Relaxed structures from a DFT study of the reaction SiH2Cl* → SiH2* + Cl* (decomposition of an adsorbed fragment; the group's Cl moves to a surface Ge atom that is three or more bonds from its site, and its Si atom bonds to a surface Ge atom that is two bonds from its site) at the two atoms of one dimer (Ge-SiH2Cl and Ge-Cl) on otherwise clean Ge(001)-2×1

They can include metastable forms and reference structures, such as a clean host or a free molecule. Learned potentials proposed many of the starting structures, and made any amorphous part.

A slab (Cl2Ge112H34Si), relaxed in r2SCAN+rVV10 with the first 64 atoms held:
149
Lattice="16.001 0 0 0 16.001 0 0 0 25" pbc="T T F"
H 2 0.829 6
H 6 0.829 6
H 10.001 0.829 6
H 14.001 0.829 6
H 2 3.171 6
H 6 3.171 6
H 10.001 3.171 6
H 14.001 3.171 6
H 2 4.829 6
H 6 4.829 6
H 10.001 4.829 6
H 14.001 4.829 6
H 2 7.171 6
H 6 7.171 6
H 10.001 7.171 6
H 14.001 7.171 6
H 2 8.83 6
H 6 8.83 6
H 10.001 8.83 6
H 14.001 8.83 6
H 2 11.172 6
H 6 11.172 6
H 10.001 11.172 6
H 14.001 11.172 6
H 2 12.83 6
H 6 12.83 6
H 10.001 12.83 6
H 14.001 12.83 6
H 2 15.172 6
H 6 15.172 6
H 10.001 15.172 6
H 14.001 15.172 6
Ge 2 2 7
Ge 6 2 7
Ge 10.001 2 7
Ge 14.001 2 7
Ge 2 6 7
Ge 6 6 7
Ge 10.001 6 7
Ge 14.001 6 7
Ge 2 10.001 7
Ge 6 10.001 7
Ge 10.001 10.001 7
Ge 14.001 10.001 7
Ge 2 14.001 7
Ge 6 14.001 7
Ge 10.001 14.001 7
Ge 14.001 14.001 7
Ge 0 2 8.414
Ge 4 2 8.414
Ge 8.001 2 8.414
Ge 12.001 2 8.414
Ge 0 6 8.414
Ge 4 6 8.414
Ge 8.001 6 8.414
Ge 12.001 6 8.414
Ge 0 10.001 8.414
Ge 4 10.001 8.414
Ge 8.001 10.001 8.414
Ge 12.001 10.001 8.414
Ge 0 14.001 8.414
Ge 4 14.001 8.414
Ge 8.001 14.001 8.414
Ge 12.001 14.001 8.414
Ge 4.026 0.004 9.836
Ge 7.949 0.003 9.838
Ge 11.992 0.008 9.841
Ge 15.94 0.001 9.823
Ge 4.054 3.991 9.812
Ge 7.982 3.993 9.815
Ge 12.073 3.985 9.805
Ge 15.995 3.998 9.823
Ge 4.011 8.007 9.813
Ge 7.957 8.006 9.82
Ge 12.044 8.016 9.801
Ge 15.956 8.003 9.818
Ge 4.061 11.999 9.832
Ge 7.976 12 9.83
Ge 12.025 11.992 9.845
Ge 15.976 12 9.831
Ge 1.97 0.001 11.145
Ge 2.035 4.004 11.148
Ge 10.042 3.953 11.103
Ge 1.977 8.004 11.149
Ge 10.017 8.044 11.109
Ge 2.024 12.005 11.148
Ge 9.962 0.026 11.207
Ge 9.989 11.981 11.195
Ge 13.966 0.003 11.321
Ge 6.013 3.971 11.305
Ge 14.033 3.995 11.315
Ge 5.968 8.017 11.297
Ge 13.992 8.007 11.311
Ge 14.005 11.994 11.334
Ge 5.985 0.013 11.357
Ge 6.029 12.001 11.351
Ge 10.108 5.993 12.349
Ge 1.99 2.001 12.533
Ge 2.024 6.004 12.541
Ge 1.989 10.005 12.538
Ge 1.994 14.005 12.54
Ge 9.915 2.045 12.615
Ge 9.942 9.974 12.592
Ge 9.94 13.997 12.558
Ge 5.974 5.998 12.692
Ge 6.015 2.015 12.843
Ge 14.007 2.002 12.788
Ge 14.049 5.999 12.753
Ge 5.984 9.98 12.809
Ge 14 9.991 12.797
Ge 5.997 14.009 12.813
Ge 14.008 14.005 12.782
Ge 8.17 5.996 13.742
Ge 11.93 5.961 13.993
Ge 0.085 1.864 14.138
Ge 3.899 2.127 14.128
Ge 11.909 2.062 14.123
Ge 3.949 5.868 14.132
Ge 0.106 6.125 14.126
Ge 0.082 9.857 14.141
Ge 11.885 10.007 14.103
Ge 3.897 10.128 14.132
Ge 3.906 13.867 14.139
Ge 11.907 13.953 14.102
Ge 0.082 14.124 14.136
Ge 8.047 9.895 14.205
Ge 8.08 14.135 14.154
Ge 8.071 1.985 14.279
Ge 0.992 3.995 14.919
Ge 3.022 7.989 14.916
Ge 0.979 11.99 14.919
Ge 3.004 15.997 14.922
Ge 10.914 0.009 14.968
Ge 11.207 7.933 15.24
Ge 8.679 4.215 15.349
Ge 8.683 12.02 15.305
Ge 11.194 4.068 15.354
Ge 8.708 7.751 15.365
Ge 11.216 11.983 15.405
Ge 3.386 3.997 15.745
Ge 8.55 0.006 15.797
Ge 0.627 7.985 15.756
Ge 3.371 11.996 15.756
Ge 0.612 15.994 15.753
Si 8.023 5.985 16.922
H 6.533 6.015 16.951
Cl 12.01 7.839 17.279
Cl 7.933 12.03 17.363
H 8.534 5.992 18.32
